First-principles data

With rev-vdW-DF2, we obtain for the neutral V_Nb defect in NbRu2Ti (Fm-3m, #225) (32-atom cell) a DOS near EF (about ±0.4 eV) of 0.555 states/eV per atom.
Calculations on the (100) surface of InGaTe5 (I-4) (7.9 Å film) with RPBE (remark: doubtful: it includes the strain energy of another functional's geometry) yield a surface formation energy of 0.0 J/m².
With PBE, we obtain for a (11-20)-oriented AlInO4Zn surface (R3m, #160) (4.9 Å film) an electron affinity of 4.5 eV.
Calculations on the (010) surface of VW2N3 (Amm2) (7.1 Å film) with PBE yield a work function Φ of 4.5 eV.
With SevenNet-l3i5+D3(BJ) (machine-learned potential), we obtain for Al substituting for Sn in SnSi5C6 (Cm) (1 in 4) an energy of substitution of -2.0 eV.
With PBEsol, we obtain for a (0001) surface slab of N4Si3 (about 7 Å thick, with Sb for the outermost N) an E_vac − E_VBM of 5.3 eV.
Calculations on a nanosheet of CNH6F (R3m, #160) (3 layers) with PBE+D3(BJ) (remark: doubtful) yield an electron affinity of 7.1 eV.
With PBEsol, we obtain for ReO3-type MoO3 (Pm-3m, #221) a maximum zone-centre phonon frequency ω_max of the modelled cell of 974.2 cm⁻¹.
Calculations on a (1 0 0)-oriented C54 Ge2Ti surface (Fddd, #70) (3.7 Å film) with WC yield a work function Φ of 4.1 eV.
Calculations on the (10-10) surface of PtZnSn2 (P-3m1) (15.2 Å film) with PBE yield a work function Φ of 4.2 eV.
With LDA, we obtain for Sb substituting for Ti in TiMoS3Te (P3m1) (1 in 4) a DOS near EF (about ±0.4 eV) of 0.421 states/eV per atom, a total spin magnetic moment of the cell of 0.000 Bohr magnetons and a largest single-site spin moment (m_max) of 0.000 Bohr magnetons.
With PBEsol, we obtain for the Mn_Fe defect in α-Fe (3.12% Mn) a DOS near EF (about ±0.4 eV) of 0.953 states/eV per atom, a spin polarization ratio near the Fermi energy of 35.37 %, a total spin magnetic moment of the cell of 66.28 Bohr magnetons and a largest single-site spin moment (m_max) of 2.252 Bohr magnetons.